1. GaBAl2N4 in Pm: PET-OMat-S (machine-learned potential) highest zone-centre vibration of the computed cell 900.1 cm⁻¹
2. Sr$_{2}$ZrTiO$_{6}$ in I4/m: r2SCAN+D3(BJ)-ATM highest zone-centre vibration of the computed cell 826.0 cm⁻¹
3. Al$_{4}$Sb$_{3}$P in P-43m: PET-OMAD-S (machine-learned potential) highest zone-centre vibration of the computed cell 361.5 cm⁻¹, energy of mixing from AlSb and AlP in the F-43m structure 39.78 meV/atom
4. RbKTiCl$_{6}$ in F-43m: DFT-LDA highest zone-centre vibration of the computed cell 342.0 cm⁻¹
5. AuP$_{2}$I in Pmma: PET-OMat-S (machine-learned potential) highest zone-centre vibration of the computed cell 415.0 cm⁻¹
6. Pb$_{4}$Hf$_{3}$ZrO$_{12}$ in I4mm: SevenNet-0 (machine-learned potential) highest zone-centre vibration of the computed cell 764.0 cm⁻¹
7. GeC$_{2}$N$_{4}$ in Pn-3m: GGA-PBE highest zone-centre vibration of the computed cell 2432 cm⁻¹
8. Ga$_{5}$P$_{2}$Sb$_{3}$ in Imm2: DFT-LDA highest zone-centre vibration of the computed cell 361.8 cm⁻¹
9. CuAu-ordered AlGaAs$_{2}$: MACE-MPA-0 (machine-learned potential) highest zone-centre vibration of the computed cell 331.1 cm⁻¹, energy of mixing from GaAs and AlAs in the F-43m structure -2.030 meV/atom
10. aluminum nitride in Fm-3m: GGA-PBE highest zone-centre vibration of the computed cell 704.9 cm⁻¹
11. Li$_{2}$BrCl in P4/mmm: GGA-PBE highest zone-centre vibration of the computed cell 248.0 cm⁻¹, energy of mixing from LiBr and LiCl in the Fm-3m structure 14.69 meV/atom
12. Mg2ZnCdSn4O12 in Pm: SevenNet-0 (machine-learned potential) highest zone-centre vibration of the computed cell 661.1 cm⁻¹
13. HfGe$_{2}$Si$_{3}$N$_{8}$ in Pm: PET-OMat-S (machine-learned potential) highest zone-centre vibration of the computed cell 981.1 cm⁻¹
14. La2Y2Sc3AlO12 in P-4: MACE-MPA-0+D3(BJ) (machine-learned potential) highest zone-centre vibration of the computed cell 811.8 cm⁻¹
15. Janus SnSSe: PBE+D3(BJ) highest zone-centre vibration of the computed cell 305.9 cm⁻¹
16. ScAlB$_{10}$N$_{12}$ in Imm2: PET-OMAD-S+D3(BJ) (machine-learned potential) highest zone-centre vibration of the computed cell 1600 cm⁻¹